Simulation summary

## tetragonal Al2ZnCu4Ti [P4/mmm], neutral vacant aluminum site (Va_Al) (next to 8 Cu and 4 Ti), 32-atom supercell, referenced to the pure elements
r²SCAN+D3(BJ)-ATM results
remark: doubtful: it includes the strain energy of another functional's geometry
defect formation enthalpy ΔH_f: 2.89 eV

## triclinic Sn2Pb4Se3Te3 [P1], neutral vacant selenium site (Va_Se) (site 1 of 3), 24-atom supercell, referenced to the pure elements
PET-OMAD-S (machine-learned potential) results
remark: doubtful: the cell isn't fully relaxed
defect formation enthalpy ΔH_f: 2.14 eV

## rhombohedral InK3Cl6 [R-3], neutral vacant chlorine site (Va_Cl), 30-atom supercell, referenced to the pure elements
HSE06 hybrid DFT results
remark: doubtful: it includes the strain energy of another functional's geometry
defect formation enthalpy ΔH_f: 2.95 eV

## TiV2MoN4 [P3m1], neutral Ti-on-V antisite (site 2 of 2), 32-atom cell, from the pure elements
r2SCAN meta-GGA results
defect formation enthalpy ΔH_f: -0.83 eV

## Y2VAsO8 [I-4m2], neutral O interstitial, 36-atom cell, from the pure elements
BEEF-vdW results
remark: doubtful: it includes the strain energy of another functional's geometry
defect formation enthalpy ΔH_f: 1.53 eV

## tetragonal Ni3YSi3 [I4/mmm], neutral vacant nickel site (Va_Ni) (5-fold site), 28-atom supercell, referenced to the pure elements
r2SCAN meta-GGA results
defect formation enthalpy ΔH_f: 2.22 eV

## Hf6NbC4N3 [Cm], neutral Hf vacancy (site 4 of 6), 42-atom cell, from the pure elements
PET-MAD-S 1.6 (machine-learned potential) results
defect formation enthalpy ΔH_f: 8.23 eV

## tetragonal Pt2Rh4Sc2B [I4/mmm], neutral antisite rhodium on the platinum sublattice (Rh_Pt), 36-atom supercell, referenced to the pure elements
rev-vdW-DF2 results
remark: doubtful: it includes the strain energy of another functional's geometry
defect formation enthalpy ΔH_f: 0.50 eV

## orthorhombic La2CN3Cl [Cmmm], neutral interstitial carbon (C_i), 28-atom supercell, referenced to the pure elements
PET-OMat-S (machine-learned potential) results
defect formation enthalpy ΔH_f: 2.16 eV

## hexagonal In2AuNi3 [P-6m2], neutral antisite indium on the nickel sublattice (In_Ni), 36-atom supercell, referenced to the pure elements
DFT-LDA results
remark: doubtful: it includes the strain energy of another functional's geometry
defect formation enthalpy ΔH_f: -0.13 eV

## HfSn3S7Se [R3m], neutral S vacancy (site 1 of 3), 24-atom cell, from the pure elements
HSE06 hybrid DFT results
remark: doubtful: it includes the strain energy of another functional's geometry
defect formation enthalpy ΔH_f: 1.57 eV

## Ti2Pt2GeSi [R3m], neutral Pt-on-Si antisite (site 1 of 2), 48-atom cell, from the pure elements
PET-OMat-S (machine-learned potential) results
defect formation enthalpy ΔH_f: 1.92 eV

## Ta5Nb3C8 [P4/mmm], neutral C vacancy (site 4 of 4), 32-atom cell, from the pure elements
HSE06 hybrid DFT results
remark: doubtful: it includes the strain energy of another functional's geometry
defect formation enthalpy ΔH_f: 0.64 eV

## tetragonal Al4La [I4/mmm], neutral vacant aluminum site (Va_Al) (4-fold site), La-rich limit, 25-atom supercell
BEEF-vdW results
defect formation enthalpy ΔH_f: 0.07 eV

## tetragonal Cu4Ni3Co [P4mm], neutral antisite nickel on the cobalt sublattice (Ni_Co), 32-atom supercell, referenced to the pure elements
GGA-PBEsol results
defect formation enthalpy ΔH_f: -0.21 eV

## NiCu2Si [I-4m2], neutral Cu-on-Ni antisite, 32-atom cell, from the pure elements
PET-OMat-S (machine-learned potential) results
defect formation enthalpy ΔH_f: 0.58 eV